First-principles data

compound  system  functional  remark  core-level In 3d5/2 binding-energy shift (relative to the substrate's own line) [eV]  initial-state part of the In 3d5/2 shift (relative to the substrate's own line) [eV]  final-state (screening) part of the In 3d5/2 shift (relative to the substrate's own line) [eV]
bare amorphous InGaZnO4  surface In atom (bonded to 4 O, and to O of the adsorbate; 1.1 Å below the adsorbate-free surface's top heavy atom) beside reacted HCOOH (split into CHO2 (on In and Zn) and H (on O)), coverage 0.86 per nm²  r2SCAN ΔSCF on r2SCAN+rVV10 geometries  its lab check passed, but had no case like this; one small patch, and a learned potential made the glass; other products may be lower  0.46  0.21  0.25